At the PBEsol on r2SCAN geometries level, an extra Ta atom in amorphous Ni60Nb40 (relaxed from the largest voids, mean over sites) (remark: not checked against measurements; a learned potential made the glass) shows a solution energy relative to bulk Ta of 0.62 eV and an E_sol(TS) of the lowest-barrier hop, ref. bulk Ta of 2.28 eV.
At the finite-field PBEsol level, those unreacted O-H bonds that were held in place (3 per cell) around the step O-SiMe3* + [AlMe2(OiPr)]2 → O-Al2Me3(OiPr)2* + SiMe4 (earlier: SiMe3(NMe2) binds at O-H and loses NMe2 as HNMe2) on Q³ α-cristobalite SiO2(101) surface (4.9 SiOH nm⁻²) (1.6 nm² cell) (remark: not checked against measurements; each bond is taken as a local mode) shows a total IR int. of their str. modes (before step, out-of-plane E-field) of 30 km/mol.
According to DD-PBE0 on HSE06 geometries, a Ca_{Hf}-Li_{i} pair in monoclinic HfO2 in #14 (charge 0, spin 1/2, about C1 symmetry, nucleus: Hf with 7 O at 2.07 to 2.17 Å, 2.07 Å from the atom with the most spin) (remark: this charge is never the stable one; the isotropic part lacks core polarization) has an isotropic hyperfine coupling constant of ¹⁷⁷Hf of -21.4 MHz and a ¹⁷⁷Hf anisotropic hyperfine parameter b (A∥ = a + 2b) of 0.85 MHz.
At the HSE06 on r2SCAN geometries level, an O atom (bonded to 2 In and 2 Zn; 3.45 Å from the defect) at interstitial H (charge +1; as a hydroxyl; nearest metals In at 2.7 Å, In at 2.8 Å, Zn at 2.8 Å, In at 2.9 Å and In at 3.1 Å) in amorphous indium zinc oxide with an atomic In:Zn ratio of 2:1 (remark: such values missed their lab check; a learned potential made the glass) shows a ¹⁷O C_Q of -1.15 MHz.
According to r²SCAN, a Ga atom (bonded to 4 O; 3.85 Å from the defect) at an O vacancy (charge 0; the missing O was bonded to 1 In, 1 Ga and 2 Zn; nearest metals Zn at 1.8 Å, In at 1.9 Å, Zn at 1.9 Å, Ga at 2.5 Å and Zn at 3.4 Å) in amorphous 1:1:2 indium-gallium-zinc oxide (remark: not checked against measurements; a learned potential made the glass; with the core hole its sign may differ) has an initial-state gallium 1s core-electron binding energy minus its mean value in the film without defects of 0.04 eV and an initial-state Ga 1s core-level binding energy shift relative to the same atom in the defect-free structure of -0.01 eV.
At the ωB97X-V level, the RuO(OH)F3···H2O precursor complex on the gas-phase protolysis pathway to RuO(OH)2F2 + HF (singlet) shows a ruthenium–fluorine distance for the bond that the reaction cleaves of 1.87 Å, a ruthenium-fluorine bond order from Mayer analysis for the bond that the reaction breaks of 0.73, a hydrogen–oxygen distance for the bond that the reaction cleaves of 0.97 Å, a hydrogen-oxygen bond order from Mayer analysis for the bond that the reaction breaks of 0.96, a distance between the Ru and O atoms that become bonded in the reaction of 2.41 Å and a Mayer bond order of the Ru–O bond formed in the reaction of 0.34.
According to r2SCAN on HSE06 geometries, an Al_{Ge}-N_{O} pair in hexagonal GeO2 (charge +1, spin 1/2, about C1 symmetry, nucleus: Ge with 4 O at 1.72 to 1.88 Å, 2.92 Å from the atom with the most spin) (remark: the isotropic part lacks core polarization) has a ⁷³Ge Fermi contact hyperfine interaction of 5.80 MHz and a ⁷³Ge axial hyperfine parameter b (defined by A∥ = a + 2b) of -0.29 MHz.
At the rev-vdW-DF2 level, the band of the rock of CH3 bonded to C (the 2nd highest in wavenumber of 3 such; 2 modes per cell) at the reacting site before the step O-SiH2(NHtBu)* + H2O → O-SiH2(OH)* + tBuNH2 (earlier: SiH2(NHtBu)2 binds at O-H and loses NHtBu as tBuNH2) on a-InGaZnO4 terminated by OH at an areal density of 6.9 nm⁻² (1.2 nm² cell) (remark: not checked against measurements; one small patch, and a learned potential made the glass) shows an absolute IR intensity A per cell (E-field perpendicular to the surface) of 1.4 km/mol.
At the LAK on r2SCAN geometries level, an O atom (bonded to 4 Zn; 2.62 Å from the defect) at an O vacancy holding two H (charge 0; as two H on metals; the missing O was bonded to 1 In and 3 Zn; nearest metals Zn at 1.8 Å, In at 1.8 Å, Zn at 2.2 Å, Zn at 2.7 Å and In at 3.2 Å) in amorphous In-Zn oxide (In:Zn = 1:2) (remark: such values missed their lab check; a learned potential made the glass) shows a ¹⁷O C_Q of -1.67 MHz.
According to binary-encounter-Bethe (BEB) theory on G0W0 levels//ωB97X-D3(BJ), gaseous AgF2 (name: silver difluoride) (remark: not checked against measurements) has a peak electron-impact TICS of 7.51 Å² and a peak position of the electron-impact ionization cross section of 108 eV.
At the HSE06 level, V_Si with 4 H atoms added, near the interface of HfO2 on Si(001) (3.1 Å into the Si from interface 1, the upper (001) face of Si against HfO2) (remark: one site in one model; includes a wider rearrangement of the stack; its rebonding leaves an atom further out short of a bond; its depth differs with its charge; not checked against measurements) shows a binding energy (positive if bound) relative to 4 separate atoms of interstitial H 7.9 Å into the Si (Fermi level at the VBM of Si) of 5.05 eV.
According to r²SCAN, an Al_{C}-Ge_{C} pair in C in #227 (in its lowest form at each charge) (remark: the pair may not be bound) has a defect relaxation volume for q = 0 of 19.6 Å³, a formation energy sensitivity to equibiaxial tensile strain in the (001) plane for the defect with charge 0, ∂E_form/∂ε of -983 meV/%, a minimum ∂E_form/∂ε over orientations, uniaxial tension along [110] with lateral relaxation, charge state 0 of -598 meV/% and a strain sensitivity of the defect formation energy under [110] uniaxial tensile stress, signed maximum over orientations (q = 0) of -372 meV/%.
At the LAK on r2SCAN geometries level, an In atom (bonded to 4 O at 2.04 to 2.08 Å) in amorphous 3:2:1 indium-gallium-zinc oxide (defect-free, quenched sample 7) (remark: such values missed their lab check, which had only other elements; a learned potential made the glass) shows a C_Q (e²qQ/h) of ¹¹⁵In of -152 MHz.
At the HSE06 ΔSCF on r2SCAN+rVV10 geometries level, an N atom (in C8H19N2Ta; bonded to 2 C and Ta) of the adsorbed product of the step O-H* + O-Ta(NtBu)(NEt2)2* → (O)2Ta(NtBu)(NEt2)* + HNEt2 (earlier: Ta(NtBu)(NEt2)3 binds at O-H and loses NEt2 as HNEt2) on amorphous Ta2O5 with 4.7 OH per nm² (coverage 0.79 per nm²) (remark: not checked against measurements; one small patch, and a learned potential made the glass; the surface is metastable, as it has a lower form; the product may have lower forms) shows a N 1s XPS binding-energy shift relative to the N with 2 C neighbours and one Ta neighbour in gas-phase Ta(NtBu)(NEt2)3 of -0.38 eV.
According to G0W0@ωB97X-D3(BJ)//ωB97X-D3(BJ), gaseous HfF (name: hafnium monofluoride) (remark: not checked against measurements) has a binding energy of the occupied level numbered 1 from the HOMO, degenerate sets counted once of 6.9 eV, a binding energy of the occupied level numbered 2 from the HOMO, degenerate sets counted once of 7.2 eV, a binding energy of the occupied level numbered 3 from the HOMO, degenerate sets counted once of 7.8 eV, a binding energy of the occupied level numbered 4 from the HOMO, degenerate sets counted once of 15.1 eV, a binding energy of the occupied level numbered 5 from the HOMO, degenerate sets counted once of 15.7 eV and a binding energy of the occupied level numbered 6 from the HOMO, degenerate sets counted once of 35.4 eV.
According to DD-PBE0 on HSE06 geometries, F on O's site next to a vacancy of O in HfSiO4 in I41/amd (charge 0, spin 1/2, about Cs symmetry, nucleus: Hf with 1 F at 2.06 Å and 7 O at 2.07 to 2.29 Å, 4.36 Å from the atom with the most spin) (remark: hardly checked against measurements for such a metal; this charge is never the stable one; the orbital term is left out, and may be large; the isotropic part lacks core polarization) has an isotropic hyperfine coupling constant of ¹⁷⁷Hf of 17.7 MHz and a ¹⁷⁷Hf anisotropic hyperfine parameter b (A∥ = a + 2b) of 1.08 MHz.